{"compound": "a regular Si-Si bond near the interface of SiO2 on Si(001)", "system": "0.2 Å into the amorphous SiO2 from interface 2, total charge 0, reaction: Si-Si + HCl → Si-Cl + H-Si", "method": "r²SCAN+rVV10", "remark": "one path at one site in one model; an end point may not be fully relaxed; the path dips below its end; not checked against measurements", "reaction energy (final less initial state) [eV]": 1.77}
{"compound": "O dangling bond (backed by one Si) near the interface of SiO2 on Si0.75Ge0.25(001) strained to Si", "system": "5.3 Å into the amorphous SiO2 from interface 1, total charge 0, reaction: O-H + H′2 → O-H′ + HH′", "method": "HSE06 hybrid DFT", "remark": "one path at one site in one model; the reactants have a lower arrangement; the products have a lower arrangement; this method missed its lab check", "reaction energy (final less initial state) [eV]": -0.09}
{"compound": "a Ga dangling bond (backed by three N) near the interface of SiO2 on the polar faces of Al0.25Ga0.75N", "system": "0.6 Å into the Al0.25Ga0.75N from interface 1, the metal face, (0001), of Al0.25Ga0.75N against SiO2, total charge 0, reaction: Ga• + HCl → Ga-Cl + H", "method": "r2SCAN meta-GGA", "remark": "one path at one site in one model; the released atom ends up bonded, not free; an end point may not be fully relaxed; may include a change elsewhere in the stack; the path dips below its start; not checked against measurements", "reaction energy (final less initial state) [eV]": -0.54}
{"compound": "near-interface N-Si2 dangling bond in the Si2N2O/Si(001) system", "system": "0.9 Å into the amorphous Si2N2O from interface 1, total charge +1, reaction: among the atoms of N-H + H on an anion, a step that breaks Si-H, Si-Si, Si-H and N-H and forms Si-Si, Si-N and H-H", "method": "HISS", "remark": "one path at one site in one model; an end point may not be fully relaxed; the path dips below its start; not checked against measurements", "reaction energy (final less initial state) [eV]": 0.10}
{"compound": "regular As-As bond near the Al2O3/As-terminated In0.5Ga0.5As(001) interface", "system": "1.2 Å into the In0.5Ga0.5As from interface 1, the upper As-terminated (001) face of In0.5Ga0.5As against Al2O3, total charge +1, reaction: among the atoms of As-H-As, a step that breaks As-As and As-H and forms As-As, O-H and Al-O", "method": "HISS", "remark": "one path at one site in one model; the products have a lower arrangement; not checked against measurements", "reaction energy (final less initial state) [eV]": 2.32}
{"compound": "oxygen vacancy near the a-HfO2/a-InGa3Zn2O8 interface", "system": "5.5 Å into the amorphous HfO2 from interface 2, total charge 0, reaction: the O vacancy + H2 → 2 H on its cations", "method": "HSE06 hybrid DFT", "remark": "one path at one site in one model; the start was held apart, and is no minimum; the H2 is bound to the site; may include a change elsewhere in the stack; the path dips below its start; not checked against measurements", "reaction energy (final less initial state) [eV]": -2.18}
{"compound": "a Si dangling bond (backed by two O and one Ge) near the interface of SiO2 on Ge(001)", "system": "1.1 Å into the amorphous SiO2 from interface 2, total charge +1, reaction: Si-H + H in a bond of the channel → bare Si + H2", "method": "r2SCAN meta-GGA", "remark": "one path at one site in one model; the bonds that change differ from those named; the same calculation in HSE06 missed its lab check", "reaction energy (final less initial state) [eV]": -0.45}
{"compound": "an N dangling bond (backed by two Si) near the interface of Si3N4 on the polar faces of Al0.25Ga0.75N", "system": "5.5 Å into the amorphous Si3N4 from interface 1, the metal face, (0001), of Al0.25Ga0.75N against Si3N4, total charge 0, reaction: N• + H2 → N-H + H", "method": "LC-ωPBE", "remark": "one path at one site in one model; an end point may not be fully relaxed; the path dips below its end; not checked against measurements", "reaction energy (final less initial state) [eV]": -1.15}
{"compound": "N vacancy near the interface of Si3N4 on the polar faces of GaN", "system": "3.3 Å into the GaN from interface 2, the N face, (000-1), of GaN against Si3N4, total charge +2, reaction: H in the N vacancy → the vacancy + H on a nearby anion", "method": "HISS", "remark": "one path at one site in one model; not checked against measurements", "reaction energy (final less initial state) [eV]": -0.50}
{"compound": "non-defect Al-O bond near the interface of a-InGaZn4O7 covered by a-Al2O3", "system": "1.3 Å into the amorphous Al2O3 from interface 2, total charge 0, reaction: among the atoms of Al-O + HF, a step that breaks Ga-O, In-O, Zn-F, Zn-O, O-Al, O-H, Al-O and Al-O and forms In-O, Zn-O, O-Al, O-H, O-Al, Al-O, Al-F and Al-F", "method": "RPBE", "remark": "one path at one site in one model; not checked against measurements", "reaction energy (final less initial state) [eV]": 0.08}
{"compound": "an O vacancy near the interface of amorphous La2O3 on amorphous SiO2", "system": "1.8 Å into the amorphous La2O3 from interface 1, total charge 0, reaction: the O vacancy + H2 → 2 H on its cations", "method": "HISS", "remark": "one path at one site in one model; the products have a lower arrangement; not checked against measurements", "reaction energy (final less initial state) [eV]": -2.58}
{"compound": "Ga dangling bond (two As and one O neighbours) near the interface of Al2O3 on Ga-terminated GaAs(001)", "system": "0.8 Å into the GaAs from interface 1, the upper cation-terminated (001) face of GaAs against Al2O3, total charge 0, reaction: Ga• + H2O → Ga-OH + H", "method": "r2SCAN meta-GGA", "remark": "one path at one site in one model; the released atom ends up bonded, not free; an end point may not be fully relaxed; the path dips below its start; the products have a lower arrangement; not checked against measurements", "reaction energy (final less initial state) [eV]": 0.31}
{"compound": "sulfur vacancy (V_S) close to the interface of single-layer MoS2 with h-BN", "system": "1.5 Å into the monolayer MoS2 from interface 1, total charge 0, reaction: the S vacancy + H2 → 2 H on its cations", "method": "r²SCAN+rVV10", "remark": "one path at one site in one model; may include a change elsewhere in the stack; not checked against measurements", "reaction energy (final less initial state) [eV]": -0.58}
{"compound": "a Si dangling bond (backed by two C and one N) near the interface of nitrided SiO2 on 4H-SiC(11-20)", "system": "0.6 Å into the 4H-SiC from interface 1, total charge -1, reaction: Si-H + H in a bond of the channel → bare Si + H2", "method": "r2SCAN meta-GGA", "remark": "one path at one site in one model; the same calculation in HSE06 missed its lab check", "reaction energy (final less initial state) [eV]": -1.33}
{"compound": "near-interface Ga dangling bond backed by three N, SiO2 on GaN(1-100)", "system": "0.7 Å into the GaN from interface 2, total charge 0, reaction: Ga• + H2 → Ga-H + H", "method": "LC-ωPBE", "remark": "one path at one site in one model; not checked against measurements", "reaction energy (final less initial state) [eV]": 1.03}
{"compound": "S vacancy near the interface of amorphous HfO2 on monolayer MoS2", "system": "1.5 Å into the monolayer MoS2 from interface 1, total charge 0, reaction: the S vacancy + H2 → 2 H on its cations", "method": "HSE06+D3(BJ)", "remark": "one path at one site in one model; not checked against measurements", "reaction energy (final less initial state) [eV]": -0.68}
{"compound": "near-interface Si dangling-bond defect (two Ge neighbors, one Si neighbor) in HfO2/SiO2/strained Si0.75Ge0.25(001) (lattice-matched in plane to Si)", "system": "0.6 Å into the Si0.75Ge0.25 from interface 4, the lower (001) face of Si0.75Ge0.25 against SiO2, total charge 0, reaction: Si• + HF → Si-F + H", "method": "HSE06 hybrid DFT", "remark": "one path at one site in one model; the released atom ends up bonded, not free; not checked against measurements", "reaction energy (final less initial state) [eV]": 0.02}
{"compound": "N dangling bond (backed by three Ga) near the interface of Al2O3 on GaN(0001)", "system": "1.1 Å into the GaN from interface 2, the N face, (000-1), of GaN against Al2O3, total charge +1, reaction: among the atoms of N-H + H on an anion, a step that breaks N-H, Al-O, Al-O, Al-O and O-H and forms N-H, Al-O, O-Al, Al-O and O-H", "method": "HISS", "remark": "one path at one site in one model; not checked against measurements", "reaction energy (final less initial state) [eV]": -0.27}
{"compound": "V_O near the a-Al2O3/bixbyite-In2O3(001) interface", "system": "0.1 Å into the amorphous Al2O3 from interface 1, total charge +2, reaction: H in the O vacancy + H on a nearby anion → the vacancy + H2", "method": "HSE06 hybrid DFT", "remark": "one path at one site in one model; an end point may not be fully relaxed; may include a change elsewhere in the stack; the path dips below its end; the reactants have a lower arrangement; not checked against measurements", "reaction energy (final less initial state) [eV]": -0.15}
{"compound": "O-vacancy defect near the interface between Si4O5N2 and Si(001)", "system": "4.7 Å into the amorphous Si4O5N2 from interface 1, total charge 0, reaction: among the atoms of Si-Si + H2, a step that breaks H-H and forms Si-H and Si-H", "method": "r2SCAN meta-GGA", "remark": "one path at one site in one model; may include a change elsewhere in the stack; not checked against measurements", "reaction energy (final less initial state) [eV]": -2.64}
{"compound": "an O vacancy near the interface of amorphous SiO2 on amorphous InGaZnO4 (model 2)", "system": "3.4 Å into the amorphous InGaZnO4 from interface 2, total charge +2, reaction: H in the O vacancy + H on a nearby anion → the vacancy + H2", "method": "HISS", "remark": "one path at one site in one model; the end is hardly a minimum; the products have a lower arrangement; not checked against measurements", "reaction energy (final less initial state) [eV]": 1.82}
{"compound": "oxygen vacancy near the a-Al2O3/a-InGa3Zn2O8 interface", "system": "2.3 Å into the amorphous InGa3Zn2O8 from interface 2, total charge +2, reaction: H in the O vacancy + H on a nearby anion → the vacancy + H2", "method": "r2SCAN meta-GGA", "remark": "one path at one site in one model; the H2 is bound to the site; the end is hardly a minimum; the reactants have a lower arrangement; not checked against measurements", "reaction energy (final less initial state) [eV]": 1.47}
{"compound": "a Ge dangling bond (backed by three Ge) near the interface of GeO2 on Ge(001)", "system": "1.5 Å into the Ge from interface 2, total charge +1, reaction: Ge-H + H on an anion → bare Ge + H2", "method": "HSE06 hybrid DFT", "remark": "one path at one site in one model; the end is hardly a minimum; the reactants have a lower arrangement; not checked against measurements", "reaction energy (final less initial state) [eV]": 0.88}
{"compound": "oxygen vacancy near the a-HfO2/a-Al2O3 interface", "system": "0.1 Å into the amorphous Al2O3 from interface 1, total charge 0, reaction: the O vacancy + H2 → 2 H on its cations", "method": "HSE06 hybrid DFT", "remark": "one path at one site in one model; not checked against measurements", "reaction energy (final less initial state) [eV]": -1.21}